Simulation summary

crystal & symmetry & case & functional & remark & result \\
\hline
ferroelectric lithium tantalate & R3c & palladium substitutional on lithium & DFT (r2SCAN) & - & distance from the Pd atom to its nearest neighbour, O (charge +3) 1.99 Å; displacement of the Pd atom from the lattice site (charge +3) 0.28 Å; distance from the Pd atom to its nearest neighbour, O (charge +2) 2.04 Å; displacement of the Pd atom from the lattice site (charge +2) 0.22 Å; distance from the Pd atom to its nearest neighbour, O (charge +1) 2.17 Å; displacement of the Pd atom from the lattice site (charge +1) 0.12 Å \\
rhombohedral YOF & R-3m & interstitial Pd & DFT (r2SCAN) & this charge state isn't settled & distance from the Pd atom to its nearest neighbour, O (charge +2) 2.08 Å \\
zirconium orthosilicate & I4_1/amd & palladium substitutional on silicon & DD-RSH-CAM & - & distance from the Pd atom to its nearest neighbour, O (charge +2) 1.77 Å; displacement of the Pd atom from the lattice site (charge +2) 0.01 Å; distance from the Pd atom to its nearest neighbour, O (charge +1) 1.80 Å; displacement of the Pd atom from the lattice site (charge +1) 0.06 Å; distance from the Pd atom to its nearest neighbour, O (charge 0) 1.82 Å; displacement of the Pd atom from the lattice site (charge 0) 0.19 Å \\